CoPaTe2 (space group R3m) was studied in r2SCAN+rVV10, where its electrostatic potential step across the monolayer equals 0.41 eV, its M_tot (monolayer) equals 0.00 μB per formula unit, its monolayer thickness between outermost atomic centers equals 3.74 angstrom, its monolayer strain on release from the crystal equals 0.2 %, its bulk layer spacing d equals 6.97 angstrom and its shortest interlayer contact equals 4.09 angstrom. Within r2SCAN+rVV10, S1 Se1 V1 (space group R-3m) is found to have an electrostatic potential step across the monolayer of 0.36 eV, a M_tot (monolayer) of 1.05 μB per formula unit, a monolayer thickness between outermost atomic centers of 2.96 angstrom, a monolayer strain on release from the crystal of 0.0 %, a bulk layer spacing d of 6.03 angstrom and a shortest interlayer contact of 3.46 angstrom. Ni2 O7 Se2 (space group Cm) was studied in r2SCAN+U+rVV10, where its electrostatic potential step across the monolayer equals 3.07 eV, its monolayer thickness between outermost atomic centers equals 5.42 angstrom, its bulk layer spacing d equals 6.95 angstrom and its shortest interlayer contact equals 2.84 angstrom.